DFT results

| compound | space group | functional | static dielectric constant ε0 |
|---|---|---|---|
| AgBiIn4S8 | R3m | r2SCAN | 15.7 |